DFT results

RPBE//rev-vdW-DF2 predicts that the reaction Mo(N(CH3)2)4(g) + 4 (CH3)2NNH2(g) → Mo(s) + 4 CH3NCH2(g) + 8 HCN(g) + 14 H2(g) (remark: this method missed its lab check, putting depositions too far uphill) has an electronic reaction energy of 12.30 eV, a reaction free energy with each gas at 1 bar (200 °C) of -5.47 eV, a reaction free energy with each gas at 1 bar (300 °C) of -8.40 eV and a reaction free energy with each gas at 1 bar (400 °C) of -11.36 eV.
optB88-vdW//rev-vdW-DF2 gives the reaction 7 Al(CH3CH(CH2)CH3)3(g) + Ti(N(CH3)2)4(g) → Al3Ti(s) + 4 Al(CH3CH(CH2)CH3)2(N(CH3)2)(g) + 13/2 CH3CH(CH3)CH3(g) + 13/2 CH3C(CH2)CH3(g) (remark: this method missed its lab check, putting depositions too far uphill) an electronic reaction energy of -0.68 eV, a reaction free energy with each gas at 1 bar (200 °C) of -7.19 eV, a reaction free energy with each gas at 1 bar (300 °C) of -8.49 eV and a reaction free energy with each gas at 1 bar (400 °C) of -9.76 eV.
r²SCAN+rVV10//rev-vdW-DF2 predicts that the reaction Co(iPr-amd)2(g) + AlI3(g) → CoAl(s) + 2 CH3CN(g) + 7/2 C2H4(g) + 2 HCN(g) + 3/2 I2(g) + 3 CH4(g) (iPr-amd: N,N'-diisopropylacetamidinate) (remark: this method missed its lab check, putting depositions too far uphill) has an electronic reaction energy of 9.33 eV, a reaction free energy with each gas at 1 bar (200 °C) of 0.99 eV, a reaction free energy with each gas at 1 bar (300 °C) of -0.56 eV and a reaction free energy with each gas at 1 bar (400 °C) of -2.08 eV.
r²SCAN+rVV10//rev-vdW-DF2 gives the reaction IrCp(CO)2(g) + 2 Al(CH3)3(g) → IrAl(s) + Al(CH3)2Cp(g) + C2H4(g) + 2 CO(g) + 2 CH4(g) (remark: this method missed its lab check, putting depositions too far uphill) an electronic reaction energy of -1.38 eV, a reaction free energy with each gas at 1 bar (200 °C) of -2.96 eV, a reaction free energy with each gas at 1 bar (300 °C) of -3.28 eV and a reaction free energy with each gas at 1 bar (400 °C) of -3.58 eV.
r²SCAN+rVV10//rev-vdW-DF2 predicts that the reaction IrCp(CO)2(g) + 5 NH3(g) → Ir(s) + 5 HCN(g) + 2 CO(g) + 15/2 H2(g) (remark: this method missed its lab check, putting depositions too far uphill) has an electronic reaction energy of 12.45 eV, a reaction free energy with each gas at 1 bar (200 °C) of 5.11 eV, a reaction free energy with each gas at 1 bar (300 °C) of 3.97 eV and a reaction free energy with each gas at 1 bar (400 °C) of 2.80 eV.
optB88-vdW//rev-vdW-DF2 gives the reaction Ta((CH3)3CN)(N(CH3)2)3(g) + 2 SiH4(g) → TaSi2(s) + CH3C(CH2)CH3(g) + 2 CH3NCH2(g) + 2 HCN(g) + 15/2 H2(g) (remark: this method missed its lab check, putting depositions too far uphill) an electronic reaction energy of 6.81 eV, a reaction free energy with each gas at 1 bar (200 °C) of -0.49 eV, a reaction free energy with each gas at 1 bar (300 °C) of -1.76 eV and a reaction free energy with each gas at 1 bar (400 °C) of -3.05 eV.
RPBE//rev-vdW-DF2 gives the reaction 5/9 Al3Sc(s) + AlH(CH3)2(g) → 2/3 Al4C3(s) + 5/9 ScH2(s) + 53/18 H2(g) (remark: this method missed its lab check, putting depositions too far uphill) an electronic reaction energy of 0.39 eV, a reaction free energy with each gas at 1 bar (200 °C) of -0.63 eV, a reaction free energy with each gas at 1 bar (300 °C) of -0.74 eV and a reaction free energy with each gas at 1 bar (400 °C) of -0.85 eV.
optB88-vdW//rev-vdW-DF2 gives the reaction IrH(PF3)4(g) + 1/2 Si2H6(g) → IrSi(s) + 4 PF3(g) + 2 H2(g) (remark: this method missed its lab check, putting depositions too far uphill) an electronic reaction energy of 0.52 eV, a reaction free energy with each gas at 1 bar (200 °C) of -2.88 eV, a reaction free energy with each gas at 1 bar (300 °C) of -3.51 eV and a reaction free energy with each gas at 1 bar (400 °C) of -4.14 eV.
RPBE//rev-vdW-DF2 predicts that the reaction Co(acac)3(g) + 2 SiCl4(g) + 5/2 H2(g) → CoSi2(s) + 2 CH2CO(g) + 7/2 C2H4(g) + 4 CO(g) + 8 HCl(g) (acac: acetylacetonate) (remark: this method missed its lab check, putting depositions too far uphill) has an electronic reaction energy of 12.36 eV, a reaction free energy with each gas at 1 bar (200 °C) of 2.04 eV, a reaction free energy with each gas at 1 bar (300 °C) of 0.12 eV and a reaction free energy with each gas at 1 bar (400 °C) of -1.79 eV.
rev-vdW-DF2 gives the reaction CoH(PF3)4(g) + 2 SiHCl3(g) → CoSi(s) + SiCl4(g) + 4 PF3(g) + 1/2 H2(g) + 2 HCl(g) (remark: this method missed its lab check, putting depositions too far uphill) an electronic reaction energy of 2.38 eV, a reaction free energy with each gas at 1 bar (200 °C) of -1.06 eV, a reaction free energy with each gas at 1 bar (300 °C) of -1.71 eV and a reaction free energy with each gas at 1 bar (400 °C) of -2.34 eV.
rev-vdW-DF2 gives the reaction Co(tmeda)Cl2(g) + 1/2 SiH2I2(g) → Co(s) + tmeda(g) + 1/2 SiCl2(g) + 1/2 I2(g) + HCl(g) (tmeda: tetramethylethylenediamine) (remark: this method missed its lab check, putting depositions too far uphill) an electronic reaction energy of 1.17 eV, a reaction free energy with each gas at 1 bar (200 °C) of 0.06 eV, a reaction free energy with each gas at 1 bar (300 °C) of -0.14 eV and a reaction free energy with each gas at 1 bar (400 °C) of -0.34 eV.
rev-vdW-DF2 gives the reaction Ru(acac)2(CO)2(g) + 2 CH3CH2OH(g) → Ru(s) + 2 CH3CHO(g) + 9/2 C2H4(g) + 3 CO2(g) (acac: acetylacetonate) (remark: this method missed its lab check, putting depositions too far uphill) an electronic reaction energy of 3.90 eV, a reaction free energy with each gas at 1 bar (200 °C) of -1.40 eV, a reaction free energy with each gas at 1 bar (300 °C) of -2.38 eV and a reaction free energy with each gas at 1 bar (400 °C) of -3.35 eV.